Simulation summary

GaN (P63mc) with Y on 6.25% of the Ga sites (2.7×10²¹ cm⁻³), periodic array of neutral dopants, at the undoped r2SCAN lattice, site symmetry 3m by DFT-r2SCAN (remark: not checked against measurements) -> mean nearest-neighbor distance of Y 2.142 Å, shortest nearest-neighbor distance of Y 2.129 Å, longest nearest-neighbor distance of Y 2.180 Å, displacement of Y from the lattice site 0.05 Å, mean nearest-neighbor distance of the replaced atom in the undoped host 1.948 Å